Simulation summary

We ran r²SCAN+rVV10 on Hf2ReAl [P4/mmm] (partner: sapphire(0001)) and found that its r2SCAN+rVV10 work of adhesion Wad with α-Al₂O₃(0001) is 1.74 J/m². We ran r²SCAN+rVV10 on Ta₂Be₃Ge [P6₃/mmc, #194] (partner: sapphire(0001)) and found that its r2SCAN+rVV10 work of adhesion Wad with α-Al₂O₃(0001) is 2.60 J/m² and its wetting ratio Wa/Wc on α-Al₂O₃(0001) from r2SCAN with rVV10 dispersion is 0.49. When TaMoC [Pnma, #62] (partner: sapphire(0001)) is calculated with r²SCAN+rVV10, the r2SCAN+rVV10 work of adhesion Wad with α-Al₂O₃(0001) is 2.02 J/m², the wetting ratio Wa/Wc on α-Al₂O₃(0001) from r2SCAN with rVV10 dispersion is 0.27 and the γ_int with sapphire(0001) (r²SCAN+rVV10) is 3.86 J/m². We ran r²SCAN+rVV10 on Ta₂Ni₃Ge [P6₃/mmc, #194] (partner: sapphire(0001)) and found that its r2SCAN+rVV10 work of adhesion Wad with α-Al₂O₃(0001) is 2.45 J/m² and its wetting ratio Wa/Wc on α-Al₂O₃(0001) from r2SCAN with rVV10 dispersion is 0.45. When V3P [I-4] (partner: sapphire(0001)) is calculated with r²SCAN+rVV10, the r2SCAN+rVV10 work of adhesion Wad with α-Al₂O₃(0001) is 1.53 J/m² and the γ_int with sapphire(0001) (r²SCAN+rVV10) is 3.13 J/m². We ran r²SCAN+rVV10 on Pd₈Ge [I4/mmm, #139] and found that its r2SCAN+rVV10 work of adhesion Wad with α-Al₂O₃(0001) is 1.51 J/m², its γ_int with sapphire(0001) (r²SCAN+rVV10) is 2.33 J/m² and its wetting ratio Wa/Wc on α-Al₂O₃(0001) from r2SCAN with rVV10 dispersion is 0.44. When Ta₂Cr₃Ge [P6₃/mmc, #194] (partner: sapphire(0001)) is calculated with r²SCAN+rVV10, the r2SCAN+rVV10 work of adhesion Wad with α-Al₂O₃(0001) is 3.85 J/m² and the wetting ratio Wa/Wc on α-Al₂O₃(0001) from r2SCAN with rVV10 dispersion is 0.54. We ran r²SCAN+rVV10 on Zr₅Te₄ [I4/m, #87] (partner: sapphire(0001)) and found that its r2SCAN+rVV10 work of adhesion Wad with α-Al₂O₃(0001) is 0.91 J/m², its wetting ratio Wa/Wc on α-Al₂O₃(0001) from r2SCAN with rVV10 dispersion is 0.67 and its γ_int with sapphire(0001) (r²SCAN+rVV10) is 1.90 J/m².